Calculated properties

gas-phase dissociative electron attachment e⁻ + GeH2(SMe2) → GeH2⁻ + Me2S; ωB97M-V//ωB97X-D3(BJ) (remark: not checked against measurements); thermochemical threshold E_th(0 K): -0.08 eV